With DFT-PBEsol, we obtain for a 2D slab of ZrSeTe an avg. NN distance rNN of 2.737 angstrom, a vertical distance between the top and bottom atoms of 3.375 angstrom, a unit-cell edge length a of 3.812 angstrom and an average distance from the Zr site to its 6 nearest neighbors of 2.778 angstrom.
With DFT-PBE, we obtain for K2HCl (space group P4/mbm) (on the lattice of Tl2HCl) an avg. NN distance rNN of 2.885 angstrom and an average distance from the K site to its 2 nearest neighbors of 2.754 angstrom.
With rev-vdW-DF2, we obtain for GaB₃N₂P₂ (space group #156) (same cell size and shape as AlB₃N₂P₂) an avg. NN distance rNN of 1.767 angstrom and an average distance from the Ga site to its 3 nearest neighbors of 1.767 angstrom.
With DFT-r2SCAN, we obtain for TiY₃O₆ (space group #189) (biaxially strained by +2.25% in the (0001) plane, cell otherwise fixed) an avg. NN distance rNN of 2.083 angstrom, a distance from titanium to the closest atom in its first coordination shell of 1.906 angstrom and a longest Ti bond length in the first coordination shell of 2.118 angstrom.
Calculations on AlCuTi₂ (space group #47) (+1.5% [001]/[100] shear strain) with DFT-PBE yield an avg. NN distance rNN of 2.658 angstrom, a distance from titanium to the closest atom in its first coordination shell of 2.633 angstrom and a longest Ti bond length in the first coordination shell of 2.909 angstrom.
With DFT-PBE, we obtain for perovskite lanthanum scandate (biaxially strained by +2.4% in the (001) plane, cell otherwise fixed) an avg. NN distance rNN of 2.198 angstrom, a distance from lanthanum to the closest atom in its first coordination shell of 2.408 angstrom and a longest La bond length in the first coordination shell of 2.989 angstrom.
Calculations on lutetium phosphate (LuPO₄) (space group #141) (same cell size and shape as LuVO₄) with DFT-PBEsol yield an avg. NN distance rNN of 1.699 angstrom and an average distance from the P site to its 4 nearest neighbors of 1.571 angstrom.
Calculations on Na₄K₄SiGe₃As₈ (space group #5) (biaxially strained by -3.6% in the (001) plane, cell otherwise fixed) with DFT-PBE yield an avg. NN distance rNN of 2.703 angstrom, a distance from arsenic to the closest atom in its first coordination shell of 2.385 angstrom and a longest As bond length in the first coordination shell of 2.479 angstrom.